Calculated properties

| compound | space group | system | theory | result |
|---|---|---|---|---|
| Ca2C3 | I-43d | (310) surface | r2SCAN | surface energy 0.78 J/m² |
| CoMn2 | P-3m1 | - | r2SCAN | volume 12.5 Å³ per atom |
| AlBa2RbTe4 | Pnma | - | HSE06 | theoretical band gap 2.85 eV |
| NSiTi2 | P6_3/mmc | - | r2SCAN | energy above competing phases 59 meV/atom; states at Fermi level 0.32 per eV per atom |